DFT results

r2SCAN+rVV10 predicts that KAgPaSe3 in Cmcm, #63 has a net spin moment of 0.00 Bohr magnetons per atom.
r2SCAN gives VWMo in I4mm a real relative permittivity (n² − k²) at 633 nm of -0.59 and an ε″(633 nm) of 26.
r2SCAN predicts that MgHfRuPt in F-43m, #216 has a distance between the nearest hafnium and ruthenium atoms of 2.76 Å, a distance between the nearest magnesium and platinum atoms of 2.76 Å and a distance between the nearest magnesium and ruthenium atoms of 2.76 Å.
r2SCAN shifted to the HSE06 gap gives Li2Sr4Si4ON8 in P4/mnc, #128 an index of refraction at 589 nm for light polarized perpendicular to the c-axis of 2.08 and a refractive index n in the crystallographic c direction at λ = 589 nm of 2.06.
r2SCAN+rVV10 predicts that C18H18N2S2 in Cc, #9 has an E_form of -0.03 eV per atom.
r2SCAN+U+rVV10 predicts that Cs2WBr2Cl4 in I4/mmm, #139 has a bromine electric field gradient (Vzz) of 27.9 ×10²¹ V/m², a Br-site field-gradient asymmetry parameter of 0.00, a magnitude of the Br quadrupole coupling constant of 209 MHz, a Br NQR frequency ν_NQR (highest line) of 104 MHz, a chlorine electric field gradient (Vzz) of 11.5 ×10²¹ V/m² and a Cl-site field-gradient asymmetry parameter of 0.50.
r2SCAN gives Ti3Au2Ga in P4/mmm, #123 a V/N of 16.5 Å³ per atom.
HSE06 gives C10H8N2O4Zn in P-1, #2 a calculated minimum direct band gap of 3.87 eV and a calculated band-gap energy (incl. SOC) of 3.87 eV.